{"formula": "InGaZnO4 (amorphous, low density, 5.24 g/cm³)", "case": "Zn atom (neighbours O at 1.93, 1.96 and 2.00 Å; H at 1.62 Å; nearest metal Ga at 2.95 Å; 1.62 Å from the defect) at an O vacancy holding one H (charge +1; as H on metal; the missing O was bonded to 1 Ga and 2 Zn; nearest metals Ga at 1.6 Å, Zn at 2.0 Å, Zn at 2.1 Å, Zn at 3.4 Å and Ga at 3.6 Å)", "xc": "HSE06 on r2SCAN geometries", "remark": "such values missed their lab check; a learned potential made the glass", "quadrupole coupling C_Q of ⁶⁷Zn [MHz]": -13.2, "field-gradient asymmetry η": 0.59}